Computed values

Task: estimate the r²SCAN result for SnBa₅S₆ (010) [C2/m] (film 13.3 angstroms in thickness).
Answer: EA 0.94 eV

Q: What does GGA-PBEsol give for α-NaSbS₂ (001) (film 14.2 angstroms in thickness)?
A: The EA is 4.19 eV.

Task: estimate the HSEsol result for a sheet of Mo2S2SeTe [Cm] (2 layers) (remark: doubtful).
Answer: EA 4.77 eV

Task: estimate the HISS result for NiF₃ (112̄0) [R3̄] (film 4.8 angstroms in thickness).
Answer: EA 7.96 eV

Task: estimate the vdW-DF3-opt2 result for Si₂CGe (010) [Cm] (film 10.0 angstroms in thickness).
Answer: EA 4.40 eV

Q: What does HISS give for LiNaO₂ (112̄0) [P6₃/mmc] (film 6.6 angstroms in thickness)?
A: The EA is 0.73 eV.

Q: What does LAK give for CuMgP (001) [P4/nmm] (film 6.1 angstroms in thickness)?
A: The EA is 2.54 eV.

Q: What does HSE12s give for KH₂N (100) [P2₁2₁2] (film 9.2 angstroms in thickness)?
A: The EA is 1.02 eV.